Relaxed structures from a DFT study of Gd on Al's site in InAl3As4 (P-43m)

They can include metastable forms and reference structures, such as a clean host or a free molecule. Learned potentials proposed many of the starting structures, and made any amorphous part.

A periodic cell (Al17As24GdIn6), relaxed in r2SCAN with forces of up to 0.13 eV/Å left:
48
Lattice="-5.7807 -5.7807 5.7807 -5.7807 5.7807 5.7807 -5.7807 0 -11.5614" pbc="T T T"
As -10.09 -1.564 -7.241
As -7.464 1.344 -7.162
Al -8.604 -2.915 -5.804
In -5.765 -0.039 -5.754
Al -8.739 2.863 -5.752
As -9.894 -4.416 -4.384
As -7.277 -1.524 -4.248
As -10.086 1.491 -4.239
Gd -11.574 -2.853 -2.875
Al -5.78 -2.893 -2.862
Al -2.892 -0.018 -2.891
Al -8.591 0.064 -2.883
Al -11.565 2.899 -2.892
As -7.28 -4.294 -1.503
As -4.279 -1.505 -1.496
As -13.044 1.495 -1.543
As -7.23 1.561 -1.508
As -10.045 4.274 -1.519
As -9.843 -1.363 -1.365
In -11.552 0.031 0.019
In -5.79 -0.002 -0.001
Al -8.668 2.896 -0.01
Al -8.591 -2.89 0.053
As -10.026 -4.289 1.491
As -13.035 -1.56 1.46
As -1.514 -1.502 1.512
As -10.056 1.54 1.518
As -4.282 1.489 1.507
As -7.286 4.277 1.494
As -7.265 -1.483 1.555
Al -11.526 -2.891 2.848
Al -5.821 -2.891 2.933
Al -14.379 -0.065 2.874
Al -2.967 -0.073 2.904
Al -8.672 0.028 2.889
Al -5.786 2.891 2.863
As -10.078 -1.485 4.224
As -4.283 4.257 4.249
As -7.32 -4.288 4.289
As -7.291 1.542 4.26
Al -8.753 -2.89 5.73
In -11.552 -0.007 5.781
In -5.793 0.03 5.753
Al -8.676 2.899 5.791
In -5.789 5.753 5.753
As -7.496 -1.362 7.141
As -10.116 1.561 7.287
Al -8.752 0.063 8.659

A periodic cell (Al17As24GdIn6, charge +2), relaxed in r2SCAN with forces of up to 0.14 eV/Å left:
48
Lattice="-5.7807 -5.7807 5.7807 -5.7807 5.7807 5.7807 -5.7807 0 -11.5614" pbc="T T T"
As -7.644 1.155 -7.046
Al -8.708 -2.918 -5.771
In -5.67 -0.066 -5.8
In -11.585 -5.737 -5.737
Al -8.824 2.898 -5.746
As -7.279 -1.51 -4.31
As -10.06 -4.256 -4.213
As -10.144 1.476 -4.245
Al -8.524 0.141 -2.981
Al -2.882 -0.022 -2.919
Al -11.625 2.905 -2.885
Gd -11.662 -2.794 -2.362
As -7.249 -4.295 -1.57
As -10.023 4.244 -1.581
As -4.264 -1.507 -1.537
As -13.119 1.504 -1.531
As -7.167 1.585 -1.528
As -9.674 -1.178 -1.29
Al -8.63 2.91 -0.061
Al -8.537 -2.926 0.003
In -5.756 -0.008 -0.037
In -11.581 0.103 0.006
As -13.048 -1.539 1.405
As -10.018 -4.263 1.45
As -7.241 -1.46 1.517
As -1.539 -1.514 1.493
As -4.292 1.501 1.513
As -10.004 1.555 1.477
As -7.278 4.279 1.472
Al -11.502 -2.841 2.816
Al -3.06 -0.159 2.85
Al -14.422 -0.015 2.817
Al -5.844 -2.963 2.894
Al -8.662 0.022 2.873
Al -11.523 2.901 2.88
Al -5.81 2.888 2.885
As -10.034 -1.494 4.225
As -7.339 -4.307 4.28
As -4.395 -1.616 4.305
As -7.295 1.505 4.276
As -4.33 4.304 4.276
In -11.531 -0.026 5.742
Al -8.711 -2.901 5.752
In -5.835 -0.039 5.779
Al -8.682 2.885 5.764
As -10.103 1.531 7.247
As -7.407 -1.485 7.257
Al -8.753 0.022 8.628

A periodic cell (Al17As24GdIn6, charge -2), relaxed in r2SCAN with forces of up to 0.13 eV/Å left:
48
Lattice="-5.7807 -5.7807 5.7807 -5.7807 5.7807 5.7807 -5.7807 0 -11.5614" pbc="T T T"
As -7.294 -1.482 -10.04
As -10.102 -1.582 -7.238
As -7.541 1.267 -7.036
Al -8.61 -2.905 -5.763
In -11.536 -5.705 -5.71
In -5.711 -0.055 -5.741
Al -8.763 2.883 -5.726
As -9.904 -4.309 -4.267
As -7.254 -1.508 -4.241
As -10.103 1.506 -4.198
Gd -11.853 -2.852 -2.875
Al -5.77 -2.89 -2.865
Al -8.599 0.032 -2.87
Al -2.888 -0.003 -2.894
Al -11.605 2.895 -2.873
As -7.247 -4.286 -1.474
As -9.865 -1.476 -1.457
As -4.269 -1.499 -1.5
As -13.058 1.493 -1.499
As -7.244 1.546 -1.497
As -10.036 4.276 -1.544
In -11.518 -0.068 -0.053
In -5.769 0.011 0.005
Al -8.666 2.916 -0.008
Al -8.575 -2.862 0.054
As -10.022 -4.257 1.503
As -13.051 -1.538 1.463
As -10.077 1.524 1.477
As -4.273 1.515 1.529
As -7.288 4.298 1.489
As -7.267 -1.449 1.557
Al -11.557 -2.871 2.857
Al -5.849 -2.889 2.936
Al -2.965 -0.067 2.92
Al -14.358 -0.037 2.887
Al -8.692 0.047 2.88
Al -5.792 2.913 2.883
As -10.084 -1.497 4.215
As -7.318 -4.291 4.305
As -7.309 1.556 4.256
Al -8.732 -2.897 5.738
In -5.758 0.072 5.739
In -11.512 -0.001 5.787
Al -8.667 2.9 5.805
As -7.57 -1.234 7.055
As -10.125 1.596 7.307
Al -8.758 0.103 8.684
As -10.078 -1.483 10.069

A periodic cell (Al17As24GdIn6, charge -1, atomic moments summing to 0.3 μB), relaxed in r2SCAN with forces of up to 0.10 eV/Å left:
48
Lattice="-5.7807 -5.7807 5.7807 -5.7807 5.7807 5.7807 -5.7807 0 -11.5614" pbc="T T T"
As -7.299 -1.487 -10.035
As -10.102 -1.572 -7.235
As -7.521 1.298 -7.082
In -11.551 -5.761 -5.752
Al -8.615 -2.905 -5.773
In -5.742 -0.041 -5.746
Al -8.758 2.877 -5.729
As -9.907 -4.357 -4.318
As -7.265 -1.51 -4.241
As -10.101 1.503 -4.211
Al -5.777 -2.889 -2.86
Gd -11.734 -2.845 -2.861
Al -2.89 -0.002 -2.884
Al -8.597 0.054 -2.872
Al -11.59 2.9 -2.871
As -7.263 -4.286 -1.48
As -4.276 -1.496 -1.495
As -13.059 1.498 -1.511
As -7.237 1.557 -1.497
As -10.042 4.279 -1.523
As -9.852 -1.411 -1.406
In -11.53 -0.01 -0.013
In -5.781 0.006 0.006
Al -8.664 2.911 -0.005
Al -8.587 -2.873 0.055
As -10.027 -4.27 1.501
As -13.049 -1.538 1.463
As -10.065 1.536 1.501
As -4.284 1.509 1.518
As -7.287 4.298 1.495
As -7.27 -1.461 1.559
Al -11.549 -2.877 2.852
Al -5.84 -2.884 2.936
Al -2.978 -0.067 2.917
Al -14.374 -0.042 2.887
Al -8.68 0.045 2.89
Al -5.792 2.911 2.879
As -10.089 -1.483 4.215
As -7.319 -4.284 4.306
As -7.296 1.553 4.266
As -4.291 4.284 4.275
Al -8.754 -2.883 5.729
In -11.531 0.001 5.787
In -5.775 0.05 5.753
Al -8.672 2.909 5.8
As -7.55 -1.284 7.089
As -10.123 1.587 7.298
Al -8.761 0.092 8.672

A periodic cell (Al17As24GdIn6, charge +1, atomic moments summing to 0.6 μB), relaxed in r2SCAN with forces of up to 0.10 eV/Å left:
48
Lattice="-5.7807 -5.7807 5.7807 -5.7807 5.7807 5.7807 -5.7807 0 -11.5614" pbc="T T T"
As -7.292 -1.518 -10.029
As -10.072 -1.562 -7.239
As -7.365 1.42 -7.24
Al -8.567 -2.906 -5.807
In -5.745 -0.013 -5.793
Al -8.68 2.861 -5.772
As -9.801 -4.503 -4.429
As -7.247 -1.506 -4.274
As -10.038 1.494 -4.247
Gd -11.581 -2.81 -3.182
Al -8.593 0.021 -2.87
Al -2.885 -0.023 -2.881
Al -5.743 2.841 -2.927
Al -11.533 2.895 -2.897
As -7.267 -4.293 -1.507
As -4.271 -1.513 -1.498
As -13.011 1.484 -1.538
As -7.237 1.525 -1.494
As -10.026 4.257 -1.512
As -9.908 -1.45 -1.438
Al -8.616 -2.906 0.028
In -11.527 -0.016 0
In -5.788 -0.028 0.001
Al -8.656 2.88 -0.003
As -10.012 -4.306 1.492
As -12.998 -1.578 1.468
As -7.287 -1.492 1.535
As -10.052 1.514 1.499
As -4.29 1.473 1.522
As -7.284 4.267 1.509
Al -5.838 -2.87 2.933
Al -14.333 -0.108 2.903
Al -8.677 0.012 2.881
Al -2.931 -0.049 2.924
Al -11.543 2.878 2.898
Al -5.784 2.887 2.869
As -10.1 -1.481 4.22
As -7.306 -4.289 4.309
As -7.315 1.539 4.267
As -4.277 4.249 4.268
Al -8.792 -2.925 5.719
In -5.737 0.069 5.737
In -11.561 -0.011 5.788
Al -8.686 2.902 5.81
In -5.803 5.727 5.771
As -7.643 -1.196 7.018
As -10.145 1.575 7.29
Al -8.799 0.117 8.716

A periodic cell (Al35As48GdIn12), relaxed in r2SCAN:
96
Lattice="5.7807 11.5614 5.7807 5.7807 5.7807 -11.5614 -5.7807 11.5614 -5.7807" pbc="T T T"
Al 0.002 14.451 -14.447
As 4.246 13.079 -13.078
As 1.503 15.849 -13.067
In -0.003 11.568 -11.566
Al 2.885 14.459 -11.562
In -0.01 17.322 -11.528
Al 2.956 20.241 -11.51
As 4.091 10.194 -10.195
As 1.477 13.107 -10.069
As 4.285 15.832 -10.063
As 1.517 18.849 -10.056
As -1.524 15.825 -10.038
As 7.295 18.838 -10.044
As 4.314 21.626 -10.025
Gd 5.784 8.655 -8.654
Al -2.872 11.556 -8.679
Al 2.823 11.603 -8.681
Al 5.783 14.443 -8.672
Al 0.003 14.47 -8.684
Al 2.897 17.329 -8.675
Al 0.002 20.226 -8.673
Al 5.784 20.221 -8.671
Al 2.893 23.115 -8.663
Al 8.664 23.109 -8.676
As 1.499 10.051 -7.281
As -1.466 13.067 -7.331
As 4.265 13.062 -7.299
As 1.509 15.836 -7.29
As 7.282 15.827 -7.282
As 4.273 18.842 -7.298
As 10.042 18.849 -7.287
As 1.502 21.614 -7.285
As 7.252 21.618 -7.313
As 4.265 24.638 -7.288
As 4.055 7.13 -7.144
As 7.485 10.21 -7.14
In -0.011 5.787 -5.77
Al -2.881 8.661 -5.779
In 0 11.568 -5.783
In 5.785 11.598 -5.752
Al -2.822 14.439 -5.828
Al 2.887 14.443 -5.784
Al 8.678 14.456 -5.774
In 0.012 17.346 -5.786
In 5.772 17.334 -5.783
Al 2.898 20.225 -5.79
Al 8.609 20.235 -5.823
Al 2.818 8.653 -5.72
As -4.075 12.917 -4.415
As -1.458 10.017 -4.287
As 4.277 10.046 -4.287
As 1.514 13.059 -4.27
As -1.489 15.838 -4.281
As 4.272 15.823 -4.281
As 10.059 15.844 -4.269
As 1.525 18.842 -4.281
As 7.279 18.836 -4.275
As 4.284 21.61 -4.288
As 1.47 7.267 -4.218
As 7.295 13.086 -4.247
Al 2.884 5.767 -2.875
Al -0.006 8.655 -2.866
Al -2.819 11.5 -2.896
Al 2.883 11.533 -2.889
Al 0.01 14.446 -2.889
Al 5.75 14.428 -2.88
Al 2.891 17.324 -2.891
Al 8.589 17.266 -2.879
Al -2.809 17.392 -2.878
Al 0.041 20.244 -2.905
Al 5.779 20.225 -2.891
As 1.501 4.262 -1.489
As 4.274 7.284 -1.51
As 1.504 10.039 -1.495
As -1.5 13.066 -1.506
As 4.247 13.05 -1.51
As 1.504 15.832 -1.497
As 7.224 15.788 -1.482
As 4.268 18.841 -1.516
As -1.457 18.903 -1.504
As 1.534 21.609 -1.522
In -0.005 5.816 -0.026
Al 2.9 8.664 0.007
In 0.011 11.561 0.002
In 5.778 11.566 -0.006
Al 2.886 14.441 0.007
Al 8.66 14.441 0.009
In 0.006 17.35 0.001
In 0.004 23.097 -0.034
As 1.519 7.278 1.515
As 4.291 10.051 1.504
As 7.284 13.056 1.516
As 4.273 15.827 1.507
As 1.512 18.853 1.51
Al 2.896 11.541 2.893
Al 5.779 14.444 2.895

A periodic cell (Al17As24GdIn6, charge +1, net moment 1 μB), relaxed in HSE06:
48
Lattice="-5.7807 -5.7807 5.7807 -5.7807 5.7807 5.7807 -5.7807 0 -11.5614" pbc="T T T"
As -7.288 -1.513 -10.03
Al -8.706 -0.049 -8.634
As -10.066 -1.572 -7.249
As -7.359 1.425 -7.245
Al -8.569 -2.912 -5.804
In -5.753 -0.018 -5.788
In -11.494 0.068 -5.83
Al -8.677 2.854 -5.772
As -9.82 -4.482 -4.411
As -7.251 -1.515 -4.266
As -10.036 1.498 -4.238
Gd -11.601 -2.79 -3.17
Al -8.591 0.02 -2.868
Al -2.886 -0.022 -2.882
Al -5.738 2.846 -2.926
Al -11.534 2.898 -2.896
As -7.276 -4.291 -1.507
As -4.27 -1.515 -1.499
As -13.005 1.485 -1.537
As -7.234 1.53 -1.5
As -10.029 4.263 -1.512
As -9.91 -1.453 -1.441
Al -8.617 -2.903 0.031
In -11.524 -0.016 0.003
In -5.787 -0.025 -0.001
Al -8.658 2.88 -0.008
As -10.014 -4.307 1.491
As -12.999 -1.58 1.469
As -7.281 -1.493 1.536
As -10.052 1.521 1.502
As -4.285 1.469 1.527
As -7.288 4.26 1.511
Al -5.836 -2.877 2.929
Al -14.337 -0.103 2.899
Al -8.679 0.011 2.876
Al -11.546 2.876 2.904
Al -5.784 2.88 2.869
As -10.094 -1.479 4.228
As -7.3 -4.295 4.304
As -7.321 1.532 4.272
As -4.272 4.237 4.262
Al -8.791 -2.939 5.714
In -11.569 -0.011 5.787
Al -8.684 2.906 5.812
In -5.792 5.727 5.768
As -7.659 -1.176 6.993
As -10.14 1.568 7.284
Al -8.8 0.121 8.724

A periodic cell (Al17As24GdIn6), relaxed in HSE06 with forces of up to 0.12 eV/Å left:
48
Lattice="-5.7807 -5.7807 5.7807 -5.7807 5.7807 5.7807 -5.7807 0 -11.5614" pbc="T T T"
As -10.093 -1.561 -7.245
As -7.476 1.329 -7.14
Al -8.607 -2.913 -5.808
In -5.766 -0.045 -5.754
Al -8.742 2.864 -5.747
As -9.881 -4.437 -4.407
As -7.276 -1.524 -4.249
As -10.087 1.489 -4.239
Gd -11.574 -2.858 -2.88
Al -5.777 -2.892 -2.863
Al -2.891 -0.012 -2.891
Al -8.589 0.066 -2.881
Al -11.566 2.894 -2.89
As -7.278 -4.29 -1.5
As -4.276 -1.502 -1.497
As -13.043 1.491 -1.536
As -7.227 1.558 -1.504
As -10.045 4.272 -1.52
As -9.832 -1.348 -1.348
In -11.546 0.034 0.024
In -5.787 -0.006 -0.002
Al -8.665 2.899 -0.009
Al -8.59 -2.888 0.058
As -10.032 -4.29 1.489
As -13.034 -1.555 1.459
As -1.517 -1.503 1.516
As -10.052 1.541 1.518
As -4.288 1.491 1.502
As -7.284 4.282 1.495
As -7.26 -1.481 1.555
Al -11.529 -2.89 2.848
Al -5.819 -2.894 2.93
Al -14.377 -0.064 2.876
Al -2.971 -0.068 2.904
Al -8.673 0.026 2.89
Al -5.789 2.891 2.865
As -10.082 -1.485 4.225
As -7.314 -4.291 4.293
As -7.294 1.541 4.261
As -4.284 4.257 4.25
Al -8.754 -2.889 5.726
In -5.792 0.035 5.747
In -11.554 -0.006 5.777
Al -8.678 2.9 5.791
In -5.792 5.741 5.753
As -7.507 -1.343 7.121
As -10.116 1.556 7.284
Al -8.753 0.065 8.659

A periodic cell (Al17As24GdIn6, charge -1, net moment 1 μB), relaxed in HSE06 with forces of up to 0.11 eV/Å left:
48
Lattice="-5.7807 -5.7807 5.7807 -5.7807 5.7807 5.7807 -5.7807 0 -11.5614" pbc="T T T"
As -7.298 -1.482 -10.04
As -10.102 -1.564 -7.235
As -7.51 1.311 -7.09
In -11.547 -5.757 -5.751
Al -8.618 -2.906 -5.777
In -5.752 -0.051 -5.741
Al -8.76 2.881 -5.735
As -9.898 -4.354 -4.313
As -7.276 -1.521 -4.233
As -10.096 1.507 -4.211
Al -5.774 -2.884 -2.855
Gd -11.715 -2.848 -2.87
Al -2.897 0.001 -2.891
Al -8.601 0.052 -2.869
Al -11.591 2.901 -2.877
As -7.278 -4.275 -1.492
As -4.268 -1.495 -1.489
As -13.05 1.499 -1.511
As -7.242 1.565 -1.5
As -10.046 4.279 -1.527
As -9.856 -1.418 -1.409
In -11.533 -0.013 -0.009
In -5.786 0.008 0.001
Al -8.669 2.916 -0.004
Al -8.588 -2.867 0.06
As -10.035 -4.268 1.495
As -13.045 -1.549 1.465
As -10.07 1.542 1.502
As -4.285 1.504 1.516
As -7.287 4.296 1.498
As -7.265 -1.46 1.565
Al -11.542 -2.873 2.859
Al -5.836 -2.888 2.938
Al -2.973 -0.061 2.916
Al -14.373 -0.048 2.884
Al -8.685 0.048 2.888
Al -5.792 2.904 2.875
As -10.082 -1.48 4.226
As -7.317 -4.292 4.303
As -7.297 1.551 4.264
As -4.297 4.283 4.268
Al -8.749 -2.891 5.733
In -11.546 0.007 5.78
In -5.778 0.055 5.759
Al -8.672 2.901 5.806
As -7.544 -1.294 7.1
As -10.126 1.576 7.298
Al -8.756 0.092 8.676

A periodic cell (Al17As24GdIn6, charge +2), relaxed in HSE06 with forces of up to 0.11 eV/Å left:
48
Lattice="-5.7807 -5.7807 5.7807 -5.7807 5.7807 5.7807 -5.7807 0 -11.5614" pbc="T T T"
As -7.656 1.143 -7.049
Al -8.707 -2.935 -5.775
In -5.675 -0.065 -5.795
Al -8.81 2.909 -5.751
In -11.575 -5.74 -5.744
As -7.295 -1.515 -4.309
As -10.139 1.481 -4.259
As -10.071 -4.247 -4.211
Al -8.52 0.155 -2.985
Al -2.877 -0.018 -2.92
Al -11.617 2.908 -2.893
Gd -11.653 -2.801 -2.356
As -7.254 -4.297 -1.581
As -10.022 4.251 -1.585
As -4.255 -1.51 -1.538
As -13.114 1.505 -1.548
As -7.171 1.583 -1.512
As -9.656 -1.16 -1.278
Al -8.64 2.911 -0.056
Al -8.533 -2.933 0.002
In -5.747 -0.009 -0.034
In -11.597 0.099 0.008
As -13.043 -1.544 1.422
As -10.017 -4.267 1.451
As -1.531 -1.511 1.486
As -7.251 -1.45 1.515
As -10.006 1.545 1.479
As -4.28 1.504 1.512
As -7.281 4.28 1.467
Al -11.504 -2.855 2.819
Al -3.068 -0.173 2.844
Al -14.429 -0.009 2.804
Al -5.852 -2.955 2.894
Al -8.662 0.026 2.885
Al -11.522 2.902 2.878
Al -5.808 2.889 2.873
As -10.045 -1.496 4.222
As -7.337 -4.305 4.285
As -4.398 -1.619 4.314
As -7.29 1.519 4.275
As -4.328 4.295 4.265
In -11.532 -0.017 5.746
Al -8.709 -2.892 5.75
In -5.847 -0.039 5.782
Al -8.684 2.882 5.773
As -7.397 -1.502 7.271
As -10.105 1.536 7.263
Al -8.748 0.016 8.622

A periodic cell (Al17As24GdIn6, charge -2), relaxed in HSE06 with forces of up to 0.13 eV/Å left:
48
Lattice="-5.7807 -5.7807 5.7807 -5.7807 5.7807 5.7807 -5.7807 0 -11.5614" pbc="T T T"
As -10.102 -1.569 -7.238
As -7.528 1.278 -7.04
Al -8.616 -2.906 -5.77
In -11.531 -5.696 -5.705
In -5.72 -0.067 -5.734
Al -8.769 2.888 -5.735
As -9.891 -4.3 -4.254
As -7.268 -1.523 -4.232
As -10.091 1.512 -4.195
Gd -11.836 -2.86 -2.883
Al -5.765 -2.883 -2.859
Al -8.602 0.027 -2.863
Al -2.895 -0.002 -2.903
Al -11.606 2.895 -2.882
As -7.267 -4.271 -1.487
As -9.869 -1.492 -1.465
As -4.259 -1.498 -1.491
As -13.046 1.495 -1.497
As -7.249 1.56 -1.502
As -10.041 4.272 -1.546
In -11.521 -0.075 -0.049
In -5.78 0.01 -0.003
Al -8.669 2.924 -0.004
Al -8.575 -2.852 0.06
As -10.027 -4.254 1.497
As -13.051 -1.554 1.467
As -1.512 -1.476 1.513
As -10.087 1.529 1.473
As -4.28 1.504 1.521
As -7.28 4.298 1.492
As -7.261 -1.447 1.571
Al -11.546 -2.866 2.864
Al -5.84 -2.893 2.938
Al -2.959 -0.057 2.918
Al -14.359 -0.045 2.887
Al -8.701 0.053 2.876
Al -5.788 2.905 2.881
As -10.073 -1.493 4.227
As -7.316 -4.3 4.298
As -7.306 1.549 4.254
Al -8.728 -2.908 5.741
In -5.756 0.081 5.748
In -11.529 0.006 5.774
Al -8.665 2.888 5.811
As -7.568 -1.24 7.06
As -10.129 1.581 7.304
Al -8.752 0.107 8.689
As -10.09 -1.475 10.064

A periodic cell (Al17As24GdIn6, charge +1, net moment 1 μB), relaxed in DD-RSH-CAM with forces of up to 0.12 eV/Å left:
48
Lattice="-5.7807 -5.7807 5.7807 -5.7807 5.7807 5.7807 -5.7807 0 -11.5614" pbc="T T T"
As -7.29 -1.513 -10.028
As -10.067 -1.576 -7.247
As -7.365 1.423 -7.244
Al -8.565 -2.911 -5.806
In -5.752 -0.017 -5.789
In -11.495 0.068 -5.83
Al -8.681 2.854 -5.77
As -9.806 -4.492 -4.417
As -7.25 -1.514 -4.265
As -10.036 1.497 -4.235
Gd -11.601 -2.785 -3.181
Al -8.589 0.022 -2.868
Al -2.885 -0.023 -2.881
Al -5.737 2.845 -2.927
Al -11.535 2.898 -2.896
As -7.276 -4.291 -1.506
As -4.269 -1.516 -1.499
As -13.005 1.485 -1.539
As -7.233 1.532 -1.5
As -10.029 4.261 -1.512
As -9.902 -1.452 -1.437
Al -8.614 -2.905 0.034
In -11.524 -0.015 0.003
In -5.786 -0.025 -0.001
Al -8.658 2.88 -0.008
As -10.012 -4.308 1.492
As -12.998 -1.583 1.467
As -7.282 -1.492 1.539
As -10.052 1.522 1.502
As -4.285 1.469 1.528
As -7.289 4.259 1.512
Al -5.837 -2.877 2.931
Al -14.331 -0.109 2.901
Al -2.929 -0.052 2.928
Al -8.68 0.012 2.877
Al -11.546 2.876 2.905
Al -5.783 2.88 2.869
As -10.094 -1.48 4.224
As -7.302 -4.294 4.305
As -7.322 1.534 4.27
As -4.271 4.237 4.262
Al -8.794 -2.939 5.713
In -11.567 -0.012 5.788
Al -8.683 2.906 5.812
In -5.794 5.727 5.768
As -7.672 -1.168 6.988
As -10.142 1.572 7.284
Al -8.804 0.124 8.724

A periodic cell (Al17As24GdIn6), relaxed in DD-RSH-CAM with forces of up to 0.18 eV/Å left:
48
Lattice="-5.7807 -5.7807 5.7807 -5.7807 5.7807 5.7807 -5.7807 0 -11.5614" pbc="T T T"
As -10.094 -1.564 -7.243
As -7.486 1.323 -7.136
Al -8.603 -2.912 -5.81
In -5.765 -0.045 -5.754
Al -8.746 2.864 -5.745
As -9.871 -4.442 -4.411
As -7.276 -1.524 -4.249
As -10.088 1.489 -4.237
Gd -11.573 -2.856 -2.879
Al -5.777 -2.892 -2.862
Al -2.892 -0.014 -2.891
Al -8.584 0.069 -2.881
Al -11.566 2.895 -2.89
As -7.278 -4.29 -1.5
As -4.276 -1.503 -1.498
As -13.043 1.49 -1.539
As -7.226 1.561 -1.503
As -10.044 4.271 -1.52
As -9.821 -1.341 -1.341
In -11.547 0.035 0.025
In -5.788 -0.006 -0.003
Al -8.665 2.899 -0.009
Al -8.585 -2.889 0.061
As -10.03 -4.29 1.489
As -13.034 -1.557 1.458
As -1.517 -1.503 1.517
As -10.052 1.542 1.519
As -4.288 1.49 1.502
As -7.285 4.281 1.495
As -7.26 -1.48 1.558
Al -11.528 -2.89 2.847
Al -5.82 -2.894 2.932
Al -14.372 -0.068 2.878
Al -2.975 -0.072 2.902
Al -8.673 0.027 2.89
Al -5.789 2.891 2.864
As -10.082 -1.485 4.222
As -4.285 4.256 4.25
As -7.316 -4.291 4.292
As -7.295 1.542 4.261
Al -8.758 -2.891 5.723
In -5.792 0.035 5.747
In -11.553 -0.007 5.778
Al -8.678 2.9 5.79
In -5.792 5.741 5.752
As -7.518 -1.337 7.115
As -10.117 1.559 7.283
Al -8.758 0.068 8.66

A periodic cell (Al17As24GdIn6, charge -1, net moment 1 μB), relaxed in DD-RSH-CAM:
48
Lattice="-5.7807 -5.7807 5.7807 -5.7807 5.7807 5.7807 -5.7807 0 -11.5614" pbc="T T T"
As -7.298 -1.482 -10.04
As -10.103 -1.569 -7.234
As -7.521 1.304 -7.085
In -11.547 -5.757 -5.751
Al -8.613 -2.905 -5.779
In -5.75 -0.05 -5.741
Al -8.764 2.882 -5.732
As -9.889 -4.357 -4.315
As -7.276 -1.521 -4.233
As -10.097 1.507 -4.207
Al -5.775 -2.884 -2.855
Gd -11.716 -2.846 -2.869
Al -2.897 -0.001 -2.891
Al -8.596 0.056 -2.87
Al -11.591 2.902 -2.876
As -7.278 -4.275 -1.491
As -4.268 -1.497 -1.49
As -13.05 1.498 -1.513
As -7.24 1.568 -1.499
As -10.044 4.278 -1.528
As -9.845 -1.414 -1.406
In -11.532 -0.011 -0.008
In -5.786 0.008 0.001
Al -8.669 2.917 -0.003
Al -8.584 -2.869 0.063
As -10.033 -4.267 1.496
As -13.045 -1.551 1.463
As -10.069 1.543 1.503
As -4.285 1.504 1.516
As -7.287 4.296 1.499
As -7.265 -1.459 1.568
Al -11.542 -2.874 2.857
Al -5.838 -2.888 2.939
Al -14.368 -0.052 2.886
Al -2.978 -0.066 2.915
Al -8.685 0.049 2.888
Al -5.793 2.904 2.874
As -10.083 -1.479 4.223
As -7.319 -4.293 4.303
As -7.297 1.551 4.264
As -4.298 4.282 4.267
Al -8.754 -2.892 5.729
In -11.545 0.006 5.781
In -5.776 0.056 5.758
Al -8.672 2.902 5.805
As -7.555 -1.288 7.093
As -10.128 1.58 7.297
Al -8.761 0.095 8.677

A periodic cell (Al17As24GdIn6, charge +2), relaxed in DD-RSH-CAM with forces of up to 0.13 eV/Å left:
48
Lattice="-5.7807 -5.7807 5.7807 -5.7807 5.7807 5.7807 -5.7807 0 -11.5614" pbc="T T T"
As -7.67 1.132 -7.043
Al -8.705 -2.935 -5.776
In -5.673 -0.066 -5.796
Al -8.813 2.908 -5.752
In -11.574 -5.738 -5.743
As -7.296 -1.516 -4.31
As -10.14 1.482 -4.257
As -10.068 -4.244 -4.208
Al -8.514 0.159 -2.988
Al -2.879 -0.018 -2.92
Al -11.618 2.908 -2.893
Gd -11.657 -2.795 -2.339
As -7.255 -4.296 -1.584
As -13.116 1.504 -1.551
As -10.02 4.25 -1.588
As -4.255 -1.512 -1.539
As -7.169 1.586 -1.512
As -9.641 -1.149 -1.27
Al -8.64 2.912 -0.058
Al -8.53 -2.933 0.004
In -5.747 -0.009 -0.034
In -11.598 0.099 0.008
As -13.044 -1.547 1.42
As -10.015 -4.265 1.451
As -7.251 -1.45 1.517
As -1.531 -1.511 1.486
As -10.003 1.546 1.479
As -4.279 1.505 1.512
As -7.283 4.279 1.468
Al -11.503 -2.855 2.817
Al -3.073 -0.178 2.842
Al -14.427 -0.012 2.802
Al -5.854 -2.956 2.894
Al -8.661 0.026 2.885
Al -11.521 2.902 2.877
Al -5.808 2.889 2.872
As -10.045 -1.496 4.219
As -7.339 -4.306 4.285
As -4.399 -1.623 4.315
As -7.29 1.52 4.275
As -4.329 4.295 4.264
Al -8.712 -2.893 5.747
In -11.532 -0.017 5.746
In -5.845 -0.038 5.782
Al -8.684 2.882 5.773
As -7.402 -1.502 7.267
As -10.106 1.538 7.262
Al -8.751 0.016 8.621

A periodic cell (Al17As24GdIn6, charge -2), relaxed in DD-RSH-CAM:
48
Lattice="-5.7807 -5.7807 5.7807 -5.7807 5.7807 5.7807 -5.7807 0 -11.5614" pbc="T T T"
As -10.102 -1.574 -7.238
As -7.54 1.271 -7.033
Al -8.611 -2.905 -5.771
In -11.529 -5.696 -5.704
In -5.718 -0.066 -5.733
Al -8.774 2.889 -5.732
As -9.882 -4.302 -4.255
As -7.268 -1.522 -4.232
As -10.092 1.511 -4.192
Gd -11.837 -2.858 -2.882
Al -5.766 -2.883 -2.858
Al -8.597 0.031 -2.863
Al -2.895 -0.004 -2.902
Al -11.606 2.896 -2.881
As -7.266 -4.271 -1.486
As -9.86 -1.49 -1.464
As -4.259 -1.5 -1.492
As -13.046 1.493 -1.498
As -7.248 1.562 -1.5
As -10.04 4.271 -1.547
In -11.518 -0.073 -0.049
In -5.779 0.01 -0.003
Al -8.669 2.925 -0.004
Al -8.57 -2.853 0.062
As -10.024 -4.253 1.497
As -13.05 -1.555 1.464
As -1.512 -1.476 1.512
As -10.087 1.532 1.475
As -4.28 1.504 1.522
As -7.281 4.298 1.492
As -7.26 -1.445 1.573
Al -11.547 -2.867 2.863
Al -5.843 -2.893 2.939
Al -2.963 -0.062 2.917
Al -14.354 -0.048 2.888
Al -8.701 0.055 2.876
Al -5.789 2.904 2.881
As -10.074 -1.493 4.224
As -7.317 -4.302 4.299
As -7.306 1.549 4.255
Al -8.733 -2.909 5.737
In -5.754 0.081 5.747
In -11.528 0.005 5.775
Al -8.665 2.889 5.81
As -7.58 -1.233 7.051
As -10.131 1.585 7.303
Al -8.757 0.109 8.689
As -10.092 -1.476 10.063
